Simulation summary

| crystal | case | functional | remark | result |
|---|---|---|---|---|
| amorphous In-Ga-Zn oxide (In:Ga:Zn = 3:1:1) | In atom (neighbours O at 2.09, 2.09, 2.12, 2.25, 2.37 and 2.63 Å; nearest metal Zn at 3.10 Å; 4.82 Å from the defect) at an O vacancy with one H 2.2 Å away (charge 0; as H on metal; the missing O was bonded to 2 In and 1 Ga; the metals nearest to the vacant site are In at 1.7 Å, Ga at 1.9 Å, In at 2.9 Å, Zn at 3.2 Å and In at 3.4 Å) | DFT-r2SCAN | not checked against measurements; a learned potential made the glass; it may ionize in a larger cell; this method's Ga and In couplings were 30 to 70% too small in two measured radicals; the isotropic part lacks core polarization; this form is never the stable one in HSE06 | A_iso(¹¹⁵In) 187 MHz; A_min(¹¹⁵In) (hyperfine principal value of smallest magnitude) 184 MHz; intermediate-magnitude principal value of the ¹¹⁵In hyperfine tensor 185 MHz; largest-magnitude principal value of the ¹¹⁵In hyperfine tensor 191 MHz |
| splitting of HCOOH* into HCO* and OH* on the (101̄5) face of ruthenium with preadsorbed oxygen at 8.9 × 10¹⁴ cm⁻² | 1.35 nm² of surface per periodic cell | RPBE//rev-vdW-DF2 | the barrier may be too high, as the path starts above the reactants' lowest state; the layer rearranges into a higher form than its reference, and a lower one may exist; the search may have missed a lower arrangement of the layer; any barrier to entering the layer is left out | energy of the activated complex relative to the reactant in the gas phase 1.34 eV |